Compound & Space group & Theory & ΔE_f [eV per atom] \\
\hline
CsNCO & R3m & WC & -1.1 \\
Mo3Si4C7 & R3m & r²SCAN & 0.1 \\